First-principles data

At the GGA-PBEsol level, chlorine substituting for cobalt at the coincidence interface of B20-structure CoSi(001) with titanium (0001) (areal solute density 1/1.15 nm⁻², commensurate 6:15 surface cells, θ = 0°, ε(Ti) = 3.4%, -0.5%) (remark: the same calculation in r2SCAN missed its lab check; an idealized interface, with no sites tried inside the Ti; the partner has distorted; a lower, rearranged form isn't counted; the interface was relaxed in a higher electronic state; the conductor would break within itself first) shows a Rice-Wang change in the work of separation per solute atom (negative if embrittling) (solute on the CoSi fracture surface) of -1.52 eV.